DFT results

* W2InO2F6 [Cm]: r2SCAN+U calculated energy gap E_g in the insulating spin channel 2.73 eV